Simulation summary

ordered AlTe<sub>0.75</sub>S<sub>0.25</sub> (P6<sub>3</sub>mc)
functional: r2SCAN+rVV10
shear modulus: 17 GPa
Young's modulus: 42 GPa

spinel cadmium aluminate, (100) surface
functional: r2SCAN
surface energy: 1.45 J/m²

Al<sub>3</sub>YO<sub>6</sub> (C2/c)
functional: r2SCAN
lattice thermal conductivity along a at 300 K by the Boltzmann equation in r2SCAN: 7.67 W/(m K)
lattice thermal conductivity along b at 300 K by the Boltzmann equation in r2SCAN: 7.39 W/(m K)
lattice thermal conductivity along c at 300 K by the Boltzmann equation in r2SCAN: 9.63 W/(m K)
free path beyond which half of the heat is carried at 300 K by the Boltzmann equation in r2SCAN: 37.2 nm
mean lattice thermal conductivity with one isotope of each element at 300 K by the Boltzmann equation in r2SCAN: 8.31 W/(m K)
share of the heat-carrying phonons' scattering that is by four-phonon collisions at 300 K by the Boltzmann equation in r2SCAN: 3.9 %

chalcopyrite copper gallium sulfide
functional: DD-r2SCANH with spin-orbit coupling
excess of the least direct gap over the band gap by DD-r2SCANH: 0.00 eV

Fe<sub>4</sub>CaB<sub>4</sub> (P4<sub>2</sub>/n)
functional: r2SCAN+rVV10
volume: 10.5 Å³ per atom

Nb<sub>2</sub>Mg<sub>2</sub>O<sub>7</sub> (C2/m)
functional: r2SCAN
remark: without LO-TO splitting
highest zone-center phonon: 923 cm⁻¹

chalcopyrite silver aluminum telluride
functional: HSE06 with spin-orbit coupling where it matters, over all directions
electron effective mass: 0.15 electron masses

HfCu<sub>4</sub>Se<sub>4</sub> (P-43m), temperature: 600, bands: hse06, carriers: electrons, doping: 19
functional: r2SCAN's bands fitted to HSE06's (with spin-orbit coupling)
band gap of the bands used, in HSE06 with spin-orbit coupling: 2.42 eV

La2Te (Pnma)
functional: r2SCAN+rVV10
density: 6.58 g/cm³
energy above competing phases: 52 meV/atom
cohesive energy: 4.84 eV/atom
states at Fermi level: 0.65 per eV per atom

Mn<sub>2</sub>CaAs<sub>2</sub> (P-3m1)
functional: r2SCAN
mean linear thermal expansion at 300 K in the full quasi-harmonic approximation by r2SCAN: 13.5 10⁻⁶/K
share of the positive part of the expansion at 300 K that modes with a negative Grüneisen parameter cancel, by r2SCAN: 0.00 %

NbKSe<sub>3</sub> (P2<sub>1</sub>/c)
functional: r2SCAN+rVV10
density: 4.31 g/cm³
energy above competing phases: 37 meV/atom
cohesive energy: 4.24 eV/atom

hexagonal gadolinium hydroxide
functional: Meep, on r2SCAN with the gap of HSE06
wire-grid extinction ratio at 193 nm: 4.7 dB
wire-grid transmittance at 193 nm: 73 %